Computed values

The (110) surface of AcCoSi (P213) was studied in DFT (r2SCAN), where its r2SCAN molecular adsorption energy of CH<sub>4</sub> equals -0.15 eV. Within r2SCAN+U, ordered Mg<sub>0.75</sub>Cd<sub>0.25</sub>VF<sub>4</sub> (Cmmm) is found to have a volume per atom of 12 Å³ per atom.